Simulation summary

According to DFT (r2SCAN), an O atom (bonded to 1 In and 2 Zn at 1.85 to 2.08 Å) in InGaZnO4 quenched into the amorphous state at 270 K ps⁻¹ (quenched sample no. 2, free of defects) (remark: such values missed their lab check; a learned potential made the glass) has a nuclear quadrupole coupling constant C_Q of ¹⁷O of 3.12 MHz and an asymmetry parameter η of the electric field gradient tensor of 0.30.